Calculated properties

With PET-OMat-S (machine-learned potential), we obtain for neutral Va_N (site 5 of 5) in rhombohedral AlInSc3N5 (R3m) (30-atom supercell, elemental reference states) a defect formation enthalpy ΔH_f of 3.7 eV.
Calculations on a (100) thin film of IrTiSi2 (thickness: approx. 8 Å, indexing: ordered cell, substitution: Co for outermost Ir) with DFT (PBEsol) yield a workfunction of 4.7 eV.